First-principles data

Formula  Space group  Case  Theory  Remark  Hole conductivity effective mass (directional harmonic mean) [m_0]
Na2SiMoN4  #82  biaxial ε∥ = +1.5%, (001) plane  DFT-r2SCAN  doubtful  1.683
cadmium platinum fluoride CdPtF6  #163  same cell size and shape as ZnPtF6  DFT-PBEsol  doubtful  4.966
LaFCl2  #160  at 2 GPa  rev-vdW-DF2  -  0.943
magnesium tantalum nitride Mg2TaN3  #12  -  DFT-r2SCAN  -  0.518